* bare Co(0001), surface Co atom (bonded to H and 9 Co; level with the adsorbate-free surface's top heavy atom; one of 4 alike) beside reacted SiH3(NiPr2) (split into C6H15NSi (on Co) and 2 × H (on Co)), coverage 1.19 per nm²: r2SCAN ΔSCF on r2SCAN+rVV10 geometries (remark: its lab check passed, but had no case like this; its calibration, in a metal, may not carry over; other products may be lower; about the mean of a spin-split line) Co 2p3/2 core-electron binding energy (CEBE) from EF on a scale anchored to one measured line 778.38 eV
* bare a-InGaZnO4, Co atom (bonded to 5 C and Co; one of 2 alike) of intact adsorbed dicobalt hexacarbonyl tert-butylacetylene, surface coverage 0.86 nm⁻²: r2SCAN ΔSCF on r2SCAN+rVV10 geometries (remark: its lab check passed, but had no case like this; one small patch, and a learned potential made the glass; its calibration, in a metal, may not carry over; less sure for a transition metal in a compound) Co 2p3/2 binding energy (referenced to the vacuum level of the adsorbate-free surface, calibrated to one measured line) 786.77 eV